Simulation summary

Q: What does r2SCAN give for FePdAu (C2/m)?
A: The calculated band-gap energy (incl. SOC) is 0.00 eV.

Task: estimate the r2SCAN result for Ta4MnPt5 (P4/mmm).
Answer: calculated band-gap energy (incl. SOC) 0.00 eV

Task: estimate the HSE06 result for Sr₅Cd₂Sb₅F (#63).
Answer: calculated band-gap energy (incl. SOC) 0.00 eV

Task: estimate the r2SCAN result for TaRh₂Pt₆ (#136).
Answer: calculated band-gap energy (incl. SOC) 0.00 eV

Q: What does r2SCAN give for Sc₃CoIr₂Sn₃ (#189)?
A: The calculated band-gap energy (incl. SOC) is 0.00 eV.

Q: What does r2SCAN give for GdIrH₃ (#63)?
A: The calculated band-gap energy (incl. SOC) is 0.00 eV.

Q: What does HSE06 give for Ba2SnTeS5 (Cmc21)?
A: The calculated band-gap energy (incl. SOC) is 0.00 eV.

Task: estimate the r2SCAN result for LaAuAl (#187).
Answer: calculated band-gap energy (incl. SOC) 0.00 eV

Q: What does HSE06 give for Ni3Sb2 (Ibam)?
A: The calculated band-gap energy (incl. SOC) is 0.00 eV.

Task: estimate the r²SCAN+rVV10 result for Ba₁₂Pt₅As (#12).
Answer: calculated band-gap energy (incl. SOC) 0.00 eV

Q: What does r2SCAN give for Rb₄YPu₃O₁₂ (#139)?
A: The calculated band-gap energy (incl. SOC) is 0.22 eV.

Q: What does r2SCAN give for Sc₄Au₅Zn (#123)?
A: The calculated band-gap energy (incl. SOC) is 0.00 eV.

Task: estimate the r2SCAN result for CuCmOTe (P4/nmm).
Answer: calculated band-gap energy (incl. SOC) 1.31 eV

Task: estimate the r2SCAN result for Ca₂YHfP₄ (#10).
Answer: calculated band-gap energy (incl. SOC) 0.00 eV

Q: What does r2SCAN give for La₂Pd₃AuZn₄ (#115)?
A: The calculated band-gap energy (incl. SOC) is 0.00 eV.

Task: estimate the HSE06 result for La6SbAs5 (C2/m).
Answer: calculated band-gap energy (incl. SOC) 0.00 eV